Calculated properties

According to PBEsol on rescaled r2SCAN geometries, a free-standing 0.74 nm thick (111) film of NiAl (Pm-3m) (9 atomic layers, both faces Al-terminated, with 7.1 H atoms/nm² adsorbed in an ordered layer on the top face) (remark: this method missed its lab check on elements' work functions) has a work function (mean of the top and bottom faces) of 4.20 eV. At the rev-vdW-DF2 level, the H* adlayer on NiSi(010) (Ni/Si termination, b < a < c) (periodic surface cell of 1.16 square nanometres) shows a work function (10.4 per nm²) of 4.98 eV, a mean Bader charge per adsorbate (10.4 per nm²) of -0.48 e, a work function (13.9 per nm²) of 5.01 eV, a mean Bader charge per adsorbate (13.9 per nm²) of -0.41 e, a work function (17.3 per nm²) of 4.93 eV and a mean Bader charge per adsorbate (17.3 per nm²) of -0.39 e. According to RPBE on rescaled r2SCAN geometries, an unsupported (100) film with a thickness of 1.07 nm, made of Cu (Fm-3m, #225) (6 atomic layers thick, top surface covered by an ordered hydrogen overlayer at 7.8 atoms nm⁻²) (remark: this method missed its lab check on elements' work functions) has a work function (mean of the top and bottom faces) of 4.34 eV. According to rev-vdW-DF2, an adlayer of NH3 on Si/Ti-terminated C54-TiSi2(131) (axes a < b < c) (1.11 nm² cell) has a work function (0.9 per nm²) of 3.63 eV, a mean Bader charge per adsorbate (0.9 per nm²) of 0.05 e, a work function (3.6 per nm²) of 2.36 eV, a mean Bader charge per adsorbate (3.6 per nm²) of -0.02 e, a work function (5.4 per nm²) of 2.27 eV and a mean Bader charge per adsorbate (5.4 per nm²) of -0.08 e.